At the LDA level, As substituting for Si in NbSiSe in P4/nmm (1 in 8) (remark: doubtful: it includes the strain energy of another functional's geometry) shows a substitutional energy of 0.74 eV.

According to PBEsol, a (010)-oriented surface of As1 Li1 Sr1 in Pnma (11.2 Å film) has an E_vac − E_VBM of 3.03 eV.

According to BLYP, a (100)-oriented surface of ordered Mg0.8Zn0.2Se in I-4m2 (4.1 Å film) (remark: doubtful: it includes the strain energy of another functional's geometry) has a surface energy per unit area of 0.31 J/m2.

At the MACE-MPA-0 (machine-learned potential) level, MgHf4Zr5 in P4/mmm shows an average volume per atom of 22.8 Å^3/atom.

At the r²SCAN level, Ge3 In1 Mg4 Sr2 in P-4m2 shows a cell length a of 4.574 Å and a length of lattice vector c of 11.64 Å.

According to LDA, a (101)-oriented surface of Ir1 Zr2 in I4/mcm (4.3 Å film) has a workfunction of 3.86 eV.

At the PBEsol level, a neutral Mg-on-Sn antisite (site 1 of 2) in CsRbMgSn in Amm2 (32-atom cell) (remark: doubtful: the moment doesn't fit the electron count, so bands are partly filled on this k-mesh) shows a total magnetization of the cell of 1.583 μB and a max. atomic spin moment m_s of 0.137 μB.

At the BEEF-vdW level, the (110) surface of Pt4Ni in I4/m (12.9 Å film) (remark: doubtful) shows a workfunction of 5.54 eV.

According to r²SCAN, a neutral Al-on-Au antisite in BaAuAl2Ge in I4mm (25-atom cell) has a DOS within ~0.4 eV of E_F of 0.285 states/eV per atom.

At the PBEsol level, a neutral Np monovacancy in Np1 S1 in Pm-3m (32-atom cell) shows a DOS within ~0.4 eV of E_F of 2.295 states/eV per atom, a spin polarization ratio near the Fermi energy of 83.34 %, a total magnetization of the cell of 67.05 μB and a max. atomic spin moment m_s of 3.744 μB.

According to HSEsol, a (11-20)-oriented surface of C3 Nb3 Ti1 in R3m (4.6 Å film) has a workfunction of 3.65 eV.

According to r²SCAN, a neutral Rh monovacancy in Ga1 Rh1 Y1 in Pnma (24-atom cell) has a DOS within ~0.4 eV of E_F of 0.544 states/eV per atom.

At the v2-sregTM level, a (110)-oriented surface of Ag4 Al1 Au5 in P4/mmm (8.3 Å film) shows a workfunction of 4.62 eV.

According to HSE06, Se substituting for Sn in Sn2TiO4 in P42/mbc (1 in 8) has a length of lattice vector c of 5.845 Å, a ⟨d_NN⟩ (dopant site, 3-fold coordination) of 2.130 Å and a volume change per atom of 1.879 %.

At the GFN1-xTB (tight binding) level, a neutral O interstitial defect in S5 Te1 Ti3 in P3m1 (36-atom cell) shows a DOS within ~0.4 eV of E_F of 1.452 states/eV per atom.

According to rVV10, Ga1 S2 in P-1 (remark: doubtful: it relaxed to a cell whose proportions differ from the given one's by over 8%) has an average volume per atom of 22.8 Å^3/atom.

According to HSE06, P on the O site (5-fold site) in orthorhombic BaPbO3 (1 in 18) has a theoretical maximum bandgap in the neighbourhood of the Fermi energy of 0.532 eV, a theoretical HOMO-LUMO gap of 0.532 eV, a total magnetization of the cell of 1 μB and a max. atomic spin moment m_s of 0.568 μB.

At the r²SCAN level, Sn substituting for Ga in AgCd2GaTe4 in I-42m (1 in 4) shows a substitutional energy of 1.17 eV.

According to r²SCAN, a (110)-oriented surface of Co1 Rh1 Ti4 in P4/mmm (8.5 Å film) has a surface energy per unit area of 2.19 J/m2.

At the r2SCAN-L level, the (111) surface of Na2PdH6 in Fm-3m (12.5 Å film) shows an E_vac − E_CBM of 2.52 eV.

At the HSE06 level, a neutral Y vacancy in YScN2 in R-3m (28-atom cell) (remark: doubtful: the moment doesn't fit the electron count, so bands are partly filled on this k-mesh) shows a theoretical maximum bandgap in the neighbourhood of the Fermi energy of 0.864 eV, a theoretical HOMO-LUMO gap of 0.000 eV, a total magnetization of the cell of 2.75 μB and a max. atomic spin moment m_s of 0.395 μB.

At the r²SCAN level, a neutral Pd-on-Rh antisite defect in Pd1 Rh2 Sc4 Zn1 in R-3m (32-atom cell, from the pure elements) shows an energy of formation of 0.21 eV.

According to r²SCAN, ordered TaPtSi0.25Ge0.75 in Pm has a DOS within ~0.4 eV of E_F of 0.457 states/eV per atom and a mixing enthalpy with respect to Pnma TaPtSi and Pnma TaPtGe of -5.221 meV atom⁻¹.

At the optPBE-vdW level, As1 Pd8 V2 in P-1 shows a DOS within ~0.4 eV of E_F of 0.841 states/eV per atom.